DFT results

| formula | symmetry | theory | electronic density of states near the Fermi level (within about 0.4 eV) [states/eV per atom] |
|---|---|---|---|
| monoclinic La<sub>3</sub>Ag<sub>4</sub>Sn<sub>2</sub>Ge<sub>2</sub> | C2/m | HSE06 | 0.228 |
| orthorhombic Ba<sub>4</sub>PdZn<sub>3</sub> | Pmm2 | HSE06 | 0.711 |